formula & case & theory & remark & result \\
\hline
a free-standing (001) film of 6 cation layers cut from monoclinic (P21/c) Hf0.5Zr0.5O2 & Hf and Zr in alternate planes, with 2 NH3 taken up on each face per 27 Å² cell & HSE06 on r2SCAN+rVV10 geometries & not checked against measurements; sensitive to the arrangement of H & absolute vacuum-level difference between the two surfaces 0.18 eV; ionisation potential shift relative to the clean slab (measured from the bulk valence band maximum, averaged over the two faces) -3.12 eV \\
unsupported 6-cation-layer ZrO$_{2}$ (100) slab cleaved from the antipolar Pbca phase & indexing cell 10.1 Å × 5.3 Å × 5.1 Å, H$_{2}$O uptake of 2 per 27 Å² per side & PBEsol on r2SCAN+rVV10 geometries & not checked against measurements; sensitive to the arrangement of H & absolute vacuum-level difference between the two surfaces 0.00 eV \\
free-standing (001) slab of monoclinic (P21/c) HfO$_{2}$ with 6 cation layers & 3 H$_{2}$O(ads) per side per cell, cell area 26 Å² & HSE06 on r2SCAN+rVV10 geometries & not checked against measurements; some molecules are loosely bound and turn easily; sensitive to the arrangement of H & absolute vacuum-level difference between the two surfaces 0.00 eV; ionisation potential shift relative to the clean slab (measured from the bulk valence band maximum, averaged over the two faces) -0.75 eV \\
a free-standing (001) film of 6 cation layers cut from anatase (I41/amd) TiO2 & 2×2 cell, with 3 HF taken up on each face per 57 Å² cell & r2SCAN on r2SCAN+rVV10 geometries & not checked against measurements; sensitive to the arrangement of H & absolute vacuum-level difference between the two surfaces 0.01 eV \\